Computed values

Compound & Symmetry & Case & Method & Remark & Result \\
\hline
the gas-phase reaction Al(allyl)3 → Al(allyl)2 + allyl & - & - & a collision-limit estimate on CCSD(T)//PBE0-D3(BJ) & not checked against measurements; the program warned about an electronic state & upper bound on log10(k∞/s⁻¹) at 200 °C -10.3; upper bound on log10(k∞/s⁻¹) at 300 °C -5.1; upper bound on log10(k∞/s⁻¹) at 400 °C -1.4 \\
amorphous indium gallium zinc oxide with an atomic ratio of In:Ga:Zn = 5:1:6 & - & Zn atom (neighbours O at 1.97, 1.98 and 1.98 Å; H at 1.59 Å; nearest metal Zn at 2.84 Å; 1.59 Å from the defect) at an O vacancy holding one H (charge -1; as H on metal; the missing O was bonded to 2 In and 2 Zn; nearest metals In at 1.6 Å, In at 1.9 Å, In at 2.5 Å, Zn at 2.5 Å and Zn at 2.8 Å) & r2SCAN & such values missed their lab check; a learned potential made the glass; it may ionize in a larger cell; metals trap two of the electrons, and in HSE06 such forms are almost never as stable as charge +1; includes a lasting rearrangement of the glass & C_Q(⁶⁷Zn) 12.0 MHz; electric field gradient asymmetry parameter 0.09 \\
V_O near the m-HfO$_{2}$(001)/a-SiO$_{2}$ interface & - & 0.2 Å into the monoclinic HfO2 from interface 1, at a site bonded to 2 Hf + 1 Si & TASK & one site in one model; shallow levels aren't counted; the defect moves or rebonds away from this site & thermodynamically stable charge state at E$_{F}$ = E$_{VBM}$ of monoclinic HfO$_{2}$ 2 e; lowest-formation-energy charge state for E$_{F}$ at the conduction band edge of m-HfO$_{2}$ -1 e \\
electron-impact cracking of Ir(PF$_{3}$)$_{2}$ gas to Ir(PF$_{3}$)⁺ + PF$_{3}$ + 2e⁻ & - & - & ωB97M-V//ωB97X-D3(BJ) & not checked against measurements; far from the other functionals; includes a large, rough spin-orbit shift & thermochemical threshold at 0 K 9.54 eV \\
ScRh$_{3}$Si$_{7}$ & R-3c, no. 167 & DFT-r2SCAN optimised crystal structure & HSE06 + Boltzmann transport with a constant mean free path & not checked against measurements & transverse orbital magnetoresistance ratio averaged over three axes for field times mean free path of 100 T nm 1.4 %; transverse orbital magnetoresistance ratio averaged over three axes for field times mean free path of 1000 T nm 86 %; orbital Δρ/ρ (B ∥ I, three-axis average, Bℓ = 100 T nm) 0.49 %; orbital Δρ/ρ (B ∥ I, three-axis average, Bℓ = 1000 T nm) 15 % \\
wurtzite AlN with Dy on 16.7% of the cation sites & - & stress-free, one quasi-random Al40Dy8N48 cell & HSE06 & the same calculation in r2SCAN+rVV10 missed its lab check & electromechanical coupling coefficient k_t² 9.2 % \\
(0001) facet of wurtzite-type ZnO bearing 5.6 bridging hydroxyl (OH) groups per square nanometer & - & reaction SiMe3(NMe2) → SiMe3* + NMe2* (SiMe3(NMe2) = (dimethylamino)trimethylsilane), 1.08 nm² slab cell, gas phase at 10 Pa & transition-state theory on HSE06-D3(BJ)//r²SCAN+rVV10 & r2SCAN+rVV10 missed its lab check on sticking probabilities; includes a rearrangement of the surface; the polar slab has an unscreened field; the saddle may be that of another motion & activation energy for reaction out of the adsorbed state from the Arrhenius equation at 250 °C 0.51 eV; log10 of the rate constant from the adsorbed state in s⁻¹ at 250 °C 6.7; log10 of the forward turnover frequency in s⁻¹ at 250 °C, neglecting the reverse reaction -0.1 \\
NH$_{3}$-assisted hydrolysis of the Ge–Si bond in the SiGe cluster model Ge(SiH$_{3}$)(OH)$_{2}$-SiH$_{3}$ in aqueous solution & - & with 3 extra explicit water molecules and 1 M etchant, via an associative route & LC-ωPBE-D3(BJ)/SMD//B3LYP-D4 & this method missed its lab check; the vibrations don't confirm a saddle & ΔG‡(TS2) with respect to the separated reactants for Ge–Si bond scission at 25 °C 116.6 kJ/mol \\